Calculated properties

CdCoTb$_{4}$ [No. 216] was studied in DFT-r2SCAN, where its formation energy equals -0.2 eV/atom.

Within DFT-PBEsol, Fe$_{3}$RuY$_{2}$ [No. 166] is found to have a volume of 16 Å³/atom.

BaO$_{12}$W$_{4}$ [No. 229] was studied in DFT-r2SCAN, where its formation energy equals -2.4 eV/atom.

Hf$_{10}$KTa$_{20}$Te$_{10}$ [No. 87] was studied in DFT-r2SCAN, where its density equals 11.12 g/cm³, its energy above competing phases equals 82 meV/atom, its cohesive energy equals 6.36 eV/atom and its states at Fermi level equals 0.85 per eV per atom.

CrHfSn$_{2}$ [No. 63] was studied in DFT-r2SCAN, where its volume equals 21 Å³/atom.

Within r²SCAN+rVV10, InSiS [P-3m1] is found to have a computed least direct gap of 1.29 eV.

AgCsF$_{6}$ [No. 132] was studied in DFT-r2SCAN, where its magnetic moment equals 0.0 μB/atom.

Within DFT-r2SCAN, Cd$_{2}$O$_{5}$Sc$_{2}$ [No. 74] is found to have a volume of 13 Å³/atom.